| compound | symmetry | system | functional | electron work function [eV] |
|---|---|---|---|---|
| Hf3Rh2NiGa3 | P-62m | (10-10) surface, 6.1 Å film | r2SCAN | 4.01 |